When Y₈Ru₃Pd₂₁ (Fm3̄m) is calculated with r²SCAN, the ΔHf is -0.73 eV atom⁻¹.